{"formula": "O vacancy with added H and OH near the interface of SiO2 on the polar faces of 4H-SiC", "case": "depth 0.9 Å in a-SiO2 from interface 1, on Si-face 4H-SiC (0001)", "xc": "HSE06", "remark": "one site in one model; a lower structure may be missing; not checked against measurements", "passivation reaction energy (negative if exothermic) exchanging atoms with H2 molecules and O2 molecules (Fermi level at mid-gap of 4H-SiC) [eV]": -4.18, "passivation reaction energy (negative if exothermic) from H2O (Fermi level at mid-gap of 4H-SiC) [eV]": -1.57}